Simulation summary

Formula	Case	Theory	Remark	Result
rutile cell of 8 TiO<sub>2</sub> formula units with 2 Ti replaced with Sc and 1 O atom removed	SnO<sub>2</sub>-clamped (110) epitaxial film, most stable arrangement identified, space group Cm, ideal rutile axis convention with a ≤ b	PBEsol on r2SCAN+rVV10 geometries	not checked against measurements; for one orientation of the dopants	mean Z*<sub>aa</sub>(Ti) 5.21 e; mean titanium dynamical effective charge along the b axis 5.21 e; avg. Ti Born effective charge (BEC, cc component) 6.09 e; mean Z*<sub>aa</sub>(Sc) 4.33 e; mean scandium dynamical effective charge along the b axis 4.31 e; avg. Sc Born effective charge (BEC, cc component) 4.77 e
anatase-phase TiO<sub>2</sub> in which 2 Al and 2 Ta replace Ti atoms in a cell of 8 formula units	lowest in energy of the arrangements tried, cell shape and volume relaxed, space group C222, parent anatase cell axes with a ≤ b	PBEsol on r2SCAN+rVV10 geometries	not checked against measurements	mean Z*<sub>aa</sub>(Ti) 6.47 e; mean titanium dynamical effective charge along the b axis 6.47 e; avg. Ti Born effective charge (BEC, cc component) 5.14 e; mean Z*<sub>aa</sub>(Ta) 5.81 e; mean tantalum dynamical effective charge along the b axis 5.81 e; avg. Ta Born effective charge (BEC, cc component) 6.56 e
perovskite-type SrTiO<sub>3</sub> in which calcium replaces 4 of the strontium atoms in 8 formula units	one quasi-random cell, (001) film clamped to the lattice of SrVO3, space group Pm, pseudocubic axes a ≤ b	PBEsol on r2SCAN+rVV10 geometries	not checked against measurements; for one orientation of the dopants	mean Z*<sub>aa</sub>(Ti) 7.01 e; mean titanium dynamical effective charge along the b axis 7.06 e; avg. Ti Born effective charge (BEC, cc component) 6.14 e; mean Z*<sub>aa</sub>(O) -3.17 e; mean oxygen dynamical effective charge along the b axis -3.20 e; avg. O Born effective charge (BEC, cc component) -2.89 e
perovskite-type SrTiO<sub>3</sub> in which barium replaces 3 of the strontium atoms in 4 formula units	lowest arrangement found, (110) film at -2% biaxial strain, space group Pmm2, pseudocubic axes a ≤ b	PBEsol on r2SCAN+rVV10 geometries	not checked against measurements; for one orientation of the dopants	mean Z*<sub>aa</sub>(Ti) 6.41 e; mean titanium dynamical effective charge along the b axis 6.41 e; avg. Ti Born effective charge (BEC, cc component) 7.12 e; mean Z*<sub>aa</sub>(O) -3.06 e; mean oxygen dynamical effective charge along the b axis -3.06 e; avg. O Born effective charge (BEC, cc component) -3.28 e
coherent, periodic (001) multilayer of perovskite-phase SrTiO<sub>3</sub> and BaTiO<sub>3</sub>	3 and 1 cation planes in turn, stress-free, space group Cm, pseudocubic axes a ≤ b	PBEsol on r2SCAN+rVV10 geometries	not checked against measurements; its symmetry isn't settled	mean Z*<sub>aa</sub>(Ti) 6.96 e; mean titanium dynamical effective charge along the b axis 6.96 e; avg. Ti Born effective charge (BEC, cc component) 6.87 e; mean Z*<sub>aa</sub>(O) -3.19 e; mean oxygen dynamical effective charge along the b axis -3.19 e; avg. O Born effective charge (BEC, cc component) -3.16 e
a (001) superlattice of perovskite SrTiO3 and CaTiO3	1 and 1 cation planes in turn, stress-free, space group Pmc21, pseudocubic axes a ≤ b	PBEsol on r2SCAN+rVV10 geometries	not checked against measurements	mean Z*<sub>aa</sub>(Ti) 6.80 e; mean titanium dynamical effective charge along the b axis 6.80 e; avg. Ti Born effective charge (BEC, cc component) 6.99 e; mean Z*<sub>aa</sub>(O) -3.11 e; mean oxygen dynamical effective charge along the b axis -3.11 e; avg. O Born effective charge (BEC, cc component) -3.15 e
TiO<sub>2</sub> (rutile phase, 8-f.u. supercell, 1 Ti replaced with Sn)	(110) film coherently strained to RuO<sub>2</sub>, space group C2/m, ideal rutile axes with a ≤ b	PBEsol on r2SCAN+rVV10 geometries	not checked against measurements	mean Z*<sub>aa</sub>(Ti) 6.20 e; mean titanium dynamical effective charge along the b axis 6.20 e; avg. Ti Born effective charge (BEC, cc component) 7.26 e; mean Z*<sub>aa</sub>(Sn) 4.83 e; mean tin dynamical effective charge along the b axis 4.83 e; avg. Sn Born effective charge (BEC, cc component) 5.26 e
rutile TiO<sub>2</sub> with 1 Ga_Ti and 1 Li_i per 8-f.u. cell	lowest-energy configuration found, zero stress, space group P-1, axes of the ideal rutile cell with a ≤ b	PBEsol on r2SCAN+rVV10 geometries	not checked against measurements	mean Z*<sub>aa</sub>(Ti) 5.50 e; mean titanium dynamical effective charge along the b axis 5.97 e; avg. Ti Born effective charge (BEC, cc component) 7.06 e; mean Z*<sub>aa</sub>(Ga) 3.85 e; mean gallium dynamical effective charge along the b axis 3.78 e; avg. Ga Born effective charge (BEC, cc component) 4.30 e